First-principles data

Calculations on C (space group P6₃/mmc, #194) (graphitic structure, in shear on (10-10) along [-12-10], other stresses relaxed) with r2SCAN+rVV10 (remark: past the first instability in r2SCAN+rVV10) yield a gap between the layers (at 1.4% shear strain) of 3.334 Å, a gap between the layers (at 3.5% shear strain) of 3.334 Å, a gap between the layers (at 7% shear strain) of 3.332 Å, a gap between the layers (at 10.5% shear strain) of 3.329 Å, a gap between the layers (at 14% shear strain) of 3.329 Å and a gap between the layers (at 17.5% shear strain) of 3.312 Å.

Calculations on MoS₂ (space group P6₃/mmc, #194) (2H polytype, in tension along [10-10], other stresses relaxed) with r2SCAN+rVV10 yield a gap between the layers (at 12.5% tensile strain) of 3.070 Å, a gap between the layers (at 15% tensile strain) of 3.071 Å, a gap between the layers (at 17.5% tensile strain) of 3.067 Å, a gap between the layers (at 20% tensile strain) of 3.058 Å, a gap between the layers (at 22.5% tensile strain) of 3.046 Å and a gap between the layers (at 25% tensile strain) of 3.039 Å.

With r2SCAN+rVV10, we obtain for SnS₂ (space group P3̄m1, #164) (1T polytype, in shear on (0001) along [1-100], other stresses relaxed) (remark: the indices depend on the axes' setting, which may be turned 180° about c from the usual one) a gap between the layers (at 0% shear strain) of 3.029 Å, a gap between the layers (at 1.4% shear strain) of 3.031 Å, a gap between the layers (at 3.5% shear strain) of 3.043 Å, a gap between the layers (at 5.2% shear strain) of 3.059 Å, a gap between the layers (at 6.1% shear strain) of 3.069 Å and a gap between the layers (at 7% shear strain) of 3.079 Å.